[r2SCAN+rVV10] AlN in the flat-layer P6_3/mmc-type hexagonal structure (planarity imposed), with Zn on 12.5% and Ge on 12.5% of cation sites, stress-free, one quasi-random Al36Zn6Ge6N48 cell: volume per cation = 20.10 Å3, c/a ratio = 1.289
[r2SCAN-D4/SMD//B3LYP-D4 with no outer waters] aqueous conversion of [Ni(C3H4N2)2(OH)(H2O)3]⁺ (octahedral, triplet, ligand bound by 2 ring N, protonated at ring N ×2) to [Ni(C3H3N2)(C3H4N2)(H2O)4]⁺ (octahedral, triplet, ligand bound by 2 ring N, protonated at ring N), balanced by liquid water; ligand, in any protonation state: pyrazole (remark: not checked against measurements): standard ΔG at 25 °C = -2.6 kJ/mol
[LAK on r2SCAN geometries] amorphous oxide with a metal composition of In:Ga:Zn = 5:1:6, O atom (bonded to 2 In and 2 Zn; 3.16 Å from the defect) at an O vacancy (charge +2; the missing O was bonded to 2 In and 2 Zn; nearest metals Zn at 2.1 Å, In at 2.2 Å, In at 2.6 Å, Zn at 2.8 Å and Zn at 3.1 Å) (remark: such values missed their lab check; a learned potential made the glass): ¹⁷O NMR quadrupolar coupling parameter C_Q = -3.45 MHz
[transition-state theory with Eckart tunneling on CCSD(T)//ωB97X-D3(BJ)] the gas-phase ligand exchange SiH2I2 + SiH(CH3)3 → SiH3I + SiI(CH3)3 (remark: not checked against measurements; part of the path wasn't followed, so the barrier may be higher; its basis overbinds saddles with such heavy atoms, so the barrier is probably too low): log10 of the high-pressure-limit rate constant (cm³ molecule⁻¹ s⁻¹) at 100 °C = -34.9, log10 of the high-pressure-limit rate constant (cm³ molecule⁻¹ s⁻¹) at 200 °C = -30.6, log10 of the high-pressure-limit rate constant (cm³ molecule⁻¹ s⁻¹) at 300 °C = -27.7, log10 of the high-pressure-limit rate constant (cm³ molecule⁻¹ s⁻¹) at 400 °C = -25.7